Simulation summary

Ba₂O₆SrW [R3̄, rhombohedral] was studied in hybrid DFT (HSE06), where its theoretical band-gap energy equals 4.5 eV.
Within r2SCAN+D4, Cl₂O₄ (chlorine perchlorate) [P2₁2₁2₁, orthorhombic] is found to have a crystallographic density Dx of 2.15 g/cm^3 and a formation energy with respect to competing phases of 247 meV per atom.